orthorhombic VLiRb2O4 [Cmc2_1, No. 36] by r2SCAN -> low-frequency dielectric constant 7.4
triclinic Ba2B10O17 [P-1, No. 2] by r2SCAN -> low-frequency dielectric constant 6.8
orthorhombic Cu2LiO2 [Pnma, No. 62] by r²SCAN and HSE06 -> low-frequency dielectric constant 10.3
monoclinic NiY2F8 [C2/m, No. 12] by r²SCAN+U and HSE06 -> low-frequency dielectric constant 7.9
orthorhombic magnesium thioaluminate [Pnma, No. 62] by r2SCAN -> low-frequency dielectric constant 9.8
cubic perovskite strontium stannate by r2SCAN -> low-frequency dielectric constant 39.8 [expt.: SrSnO3 (Pnma): static permittivity = 12 (ceramic)]
tetragonal PdKPS4 [P4_2/mnm, No. 136] by r²SCAN and r²SCAN+rVV10 -> low-frequency dielectric constant 5.8
DyOF [R-3m] by r2SCAN -> low-frequency dielectric constant 12.3
Ba2FeF6 [Cmce] by r²SCAN+U and HSE06 -> low-frequency dielectric constant 8.6
tetragonal aluminum arsenide [P4_2/mnm, No. 136] by r2SCAN -> low-frequency dielectric constant 9.9 [expt.: AlAs (zincblende, F-43m): static permittivity = 10 (low frequency)]
V5O12 [C2] by r²SCAN+U and HSE06 -> low-frequency dielectric constant 15.8
Mg3MnSe4 [Pmn21] by r²SCAN+rVV10 and HSE06 -> low-frequency dielectric constant 6.9
triclinic Sr6YMnB6O18 [P-1, No. 2] by r²SCAN+U and HSE06 -> low-frequency dielectric constant 10.5
tetragonal Sn2CdMgP4 [I-4, No. 82] by r²SCAN and r²SCAN+rVV10 -> low-frequency dielectric constant 11.7
RbGeB3O7 [Pna21] by r2SCAN -> low-frequency dielectric constant 5.5
hexagonal V3Sr5O13 [P6_3/m, No. 176] by r²SCAN and HSE06 -> low-frequency dielectric constant 9.8
monoclinic CoK2O2 [P2_1/c, No. 14] by r²SCAN+U and HSE06 -> low-frequency dielectric constant 6.6
monoclinic PtZnLa2O6 [P2_1/c, No. 14] by r2SCAN -> low-frequency dielectric constant 20.7
NbF4 [I4/mmm] by r²SCAN+rVV10 and HSE06 -> low-frequency dielectric constant 18.2
Mg2InMoO6 [P1] by r²SCAN+U and HSE06 -> low-frequency dielectric constant 16.8
triclinic titanium(III) sulfate [P-1, No. 2] by r²SCAN+U and HSE06 -> low-frequency dielectric constant 7.4
double perovskite La2LiSbO6 by r2SCAN -> low-frequency dielectric constant 21.4
monoclinic ZnCa2SbAs [P2_1/m, No. 11] by r²SCAN and r²SCAN+rVV10 -> low-frequency dielectric constant 16.7
WMo3Te4Se4 [P3m1] by r²SCAN and r²SCAN+rVV10 -> low-frequency dielectric constant 15.1
rocksalt rubidium hydride by r²SCAN and r²SCAN+rVV10 -> low-frequency dielectric constant 7.1
triclinic C8H10MnN12 [P-1, No. 2] by r²SCAN+rVV10 and HSE06 -> low-frequency dielectric constant 4.2
triclinic Ba2PN3 [P-1, No. 2] by r2SCAN -> low-frequency dielectric constant 22.1
monoclinic TlBa2O7H7 [C2/c, No. 15] by r2SCAN -> low-frequency dielectric constant 11.7
trigonal CoZn4O5 [P3m1, No. 156] by r²SCAN+U and PBEsol+U -> low-frequency dielectric constant 9.8
rhombohedral indium monosulfide [R3m, No. 160] by r²SCAN and r²SCAN+rVV10 -> low-frequency dielectric constant 8.8
K2UGeO6 [P42/m] by r2SCAN -> low-frequency dielectric constant 16.0
monoclinic Ba3S4I2 [C2/c, No. 15] by r²SCAN and r²SCAN+rVV10 -> low-frequency dielectric constant 8.8